DFT results

compound; symmetry; system; theory; remark; result
quartz (SiO2); P3221; Al-N pair (Al_Si–N_O), charge 0, C1 symmetry; PBEsol at r2SCAN's lattice; -; "interatomic distance d_Al–O from the defect Al, averaged over 3 adjacent O atoms 1.712 Å; nitrogen–silicon bond distance in the defect center 1.753 Å"
the reaction CH3C(CH2)C(CH2)CH2* → CH2C(CH2)C(CH2)CH2* + H* on Al-terminated RuAl(100); -; -; optB88-vdW//rev-vdW-DF2; not checked against measurements; ΔE_r (each adsorbed species calculated separately) -0.20 eV